crystal; symmetry; system; theory; cell volume per atom [Å^3/atom]
Mg6In2N; Fm-3m, cubic; -; HSEsol+SOC; 18.9
TaNbRu4Pt2; I4/mmm; -; hybrid DFT (HSE06); 14.6
CoSnCl6; R-3, rhombohedral; -; DFT-PBEsol; 22.1
VMnGa; I4mm; +1.5% uniaxial strain along [001]; hybrid DFT (HSE06); 12.5